HCOOH adsorbed on the clean W(110) surface, coverage 0.88 per nm², intact by vdW-DF2 → shortest C-W bond length between adsorbate and surface 2.24 angstrom